First-principles data

Task: estimate the DFT (r2SCAN) result for B8FMg2Sc6 [P-3m1].
Answer: net magnetic moment μ 0.00 μB per atom

Q: What does DFT (r2SCAN) give for Ba3In2O6 [R-3c]?
A: The net magnetic moment μ is 0.00 μB per atom.

Q: What does PET-MAD, by classical dynamics give for C2NbTa [I41/amd] (temperature: 1600)?
A: The mean linear thermal expansion coefficient from 300 to 1600 K by molecular dynamics with a universal interatomic potential is 6.5 10⁻⁶/K.

Task: estimate the LDA against the same mixture relaxed again result for AgAl4O7 [C2/m] (compare: mixture).
Answer: LDA energy relative to the mixture of competing phases 88 meV/atom

Q: What does DFT (r2SCAN) give for CuK [Fm-3m] (spin polarisation off)?
A: The E_f is 0.65 eV per atom.

Task: estimate the DFT (r2SCAN) result for sodium superoxide [Cmcm].
Answer: Wulff shape elongation 1.19, Wulff shape flatness 1.2, surface area fraction of the dominant form on the equilibrium crystal shape 34 %, weighted surface energy of the Wulff shape 0.38 J m⁻², nanoparticle formation energy (size 5 nm) -0.837 eV per atom and sphericity of the Wulff shape 0.90

Task: estimate the DFT (r2SCAN) result for a dilute Cu impurity in C3Hf2Zr [P-3m1].
Answer: dissolution energy of copper 1.99 eV, enthalpy of solution of Cu at saturation 2.02 eV, ΔV per Cu atom 9.8 Å³ and heat of solution at saturation minus that from the element 0.03 eV

Task: estimate the hybrid DFT (HSE06) result for zinc metatitanate [Fddd].
Answer: net magnetic moment μ 0.00 μB per atom